Simulation summary

Crystal; Space group; Case; Functional; Remark; Result
intermetallic Ni12In2AlGa; #139; biaxial ε∥ = -1.6%, (001) plane; PBEsol+DMFT; -; "largest local d moment surviving at long times in the paramagnet 0.181 μ_B; maximum equal-time d-shell moment 1.009 μ_B; ratio of the quasiparticle effective mass to the band mass 1.738"
intermetallic Ti8NiCd3; #123; -; LDA; -; N(E) within ~0.4 eV of EF 0.875 states/eV per atom
RbCdCl2Br; #123; -; HSE06; -; "length of lattice vector a 5.244 Å; lattice parameter c 5.545 Å; volumetric mass density 3.797 g cm⁻³; nearest-neighbor distance averaged over all atoms 2.869 Å; distance from cadmium to the closest atom in its first coordination shell 2.622 Å; distance from cadmium to the furthest atom in its first coordination sphere 2.773 Å"
BiSeI (bismuth selenoiodide); #11; biaxial ε∥ = -1%, (100) plane; rev-vdW-DF2; -; "energy difference ΔE with respect to the unstrained lattice 0.898 meV/atom; direction-averaged in-plane stress σip (positive for tension) -0.398 GPa"
intermetallic Mg3Pt4Ga; #123; -; MACE-MPA-0 (machine-learned potential); -; "Voigt–Reuss–Hill shear modulus 53.92 GPa; modulus of elasticity (Hill average) 142.1 GPa; C11 201.3 GPa; C12 80.27 GPa; C13 110.2 GPa; C33 165.1 GPa"
Mn2Au4Ni3; C2/m; -; HSE06; -; "N(E) within ~0.2 eV of EF 0.268 states/eV per atom; spin polarization around the Fermi energy -13.82 %; largest on-site spin moment 4.437 μ_B"
Hf3BN2; #71; -; LDA; -; computed energy band gap 0.00 eV
intermetallic CoPt7; #225; biaxial ε∥ = -1%, (001) plane; HSE06; doubtful; "N(E) within ~0.2 eV of EF 0.507 states/eV per atom; energy difference ΔE with respect to the unstrained lattice 2.495 meV/atom; direction-averaged in-plane stress σip (positive for tension) -2.984 GPa"
Mo5Cu; C2/m; -; PBEsol; without LO-TO splitting; highest-frequency Γ mode without LO–TO splitting 250 cm⁻¹
HfZrSeO5; #6; -; r²SCAN+D3(BJ); -; electron band mass 0.55 mₑ
intermetallic BaZn; #62; -; PBEsol; -; formation energy per atom -0.13 eV/atom
Rb2LaBiS4; P2/m; -; MS2; -; direction-averaged hole mass mh (harmonic mean) 0.714 mₑ
B6P5As; Cm; +2.25% shear strain between [001] and [010]; GW (G₀W₀@HSE06); -; computed energy band gap 1.85 eV
lead hafnium ruthenium oxide (Pb4Hf3RuO12); #123; -; PBEsol; -; cell volume per atom 13.4 Å3/atom
aluminum titanium oxide (Al4Ti3O12); #148; -; MACE-MPA-0 (machine-learned potential); -; K0 222 GPa
CdBe7S5Se3; #156; -; vdW-DF2; -; computed Eg^dir 1.923 eV
MnFe4Al3; P4/mmm; +1% uniaxial strain along [001]; PBEsol; -; cell volume per atom 11.2 Å3/atom
lanthanum cobalt nitride (La3Co2N6); #139; -; SOGGA; -; computed energy band gap 0.00 eV
barium cadmium titanium selenide (BaCdTiSe4); #11; biaxial ε∥ = +2%, (100) plane; HSE06; -; computed energy band gap 2.33 eV
intermetallic TiMo4Co; #12; -; PET-OMat-S (machine-learned potential); without LO-TO splitting; highest-frequency Γ mode without LO–TO splitting 282 cm⁻¹
silver aluminum hydride (Ag2AlH5); #123; fixed Na2AlH5 cell; HSE06; -; computed Eg^dir 0.861 eV
magnesium lanthanum iridium germanide (MgLaIrGe2); #119; -; LDA; -; computed energy band gap 0.00 eV
Zn2Hg2STe3; #160; -; r2SCAN; -; formation energy per atom -0.39 eV/atom
Mo2Ti2S3Te5; #156; -; vdW-DF2; -; formation energy per atom -0.57 eV/atom